Simulation summary

- bare Co(0001) slab, surface Co atom (bonded to 9 Co, and to C of the adsorbate; 0.1 Å above the adsorbate-free surface's top heavy atom; one of 3 alike) beside reacted COS (split into CO (on Co) and S (on Co)), θ = 1.19 nm⁻²: PBEsol ΔSCF on r2SCAN+rVV10 geometries (remark: its lab check passed, but had no case like this; its calibration, in a metal, may not carry over; other products may be lower; about the mean of a spin-split line) core-level Co 2p3/2 binding energy (from the Fermi level, calibrated to one measured line) 778.21 eV